First-principles data

the La1 Mn2 Si2 (1 0 1) surface (I4/mmm) (3.7 Å thick film) was studied in DFT (LDA), where its density of states within about 0.2 eV of the Fermi level equals 1.016 states/eV per atom, its spin polarisation near the Fermi level equals -14.34 % and its largest spin moment on one atom equals 3.290 μB. the Pt1 Rh1 (10-10) surface (R-3m) (6.3 Å thick film) was studied in DFT-PBEsol, where its density of states within about 0.2 eV of the Fermi level equals 1.786 states/eV per atom.